{"compound": "beta-tin tetraborate", "method": "DFT-PBEsol", "magnetic moment [μB/atom]": 0.00}
{"compound": "LiNiSnO4", "space_group": "Imma", "method": "r2SCANh", "remark": "the magnetic order is undecided", "magnetic moment [μB/atom]": 0.14}
{"compound": "NaUCl₆", "space_group": "R3, #146", "method": "r2SCAN+rVV10", "remark": "the magnetic order is undecided", "magnetic moment [μB/atom]": 0.12}
{"compound": "NaAg7Al8O16", "space_group": "P1", "method": "r2SCANh", "magnetic moment [μB/atom]": 0.00}
{"compound": "LaNi₂PtB", "space_group": "Imma, #74", "method": "DFT-r2SCAN", "magnetic moment [μB/atom]": 0.00}
{"compound": "Ag₂BeSiTe₄", "space_group": "I4̄, #82", "method": "HSE06+D3", "magnetic moment [μB/atom]": 0.00}
{"compound": "AgCdGaTe₃", "space_group": "I4̄2d, #122", "method": "r2SCAN+rVV10", "magnetic moment [μB/atom]": 0.00}
{"compound": "K₃La(PO₄)₂", "space_group": "P2₁/m, #11", "method": "r2SCAN+rVV10", "magnetic moment [μB/atom]": 0.00}
{"compound": "MnFe2Ge3", "space_group": "Cmmm", "method": "DFT-r2SCAN", "magnetic moment [μB/atom]": 0.00}
{"compound": "Tb₃Cu₂₀Sb₁₁", "space_group": "F4̄3m, #216", "method": "DFT-r2SCAN", "remark": "4f moments left out", "magnetic moment [μB/atom]": 0.00}
{"compound": "VSCl", "space_group": "Pmmn, #59", "method": "HSE06+D3", "magnetic moment [μB/atom]": 0.67}
{"compound": "tantalum tetratelluride (TaTe₄)", "space_group": "P4/mcc, #124", "method": "DFT-r2SCAN", "magnetic moment [μB/atom]": 0.00}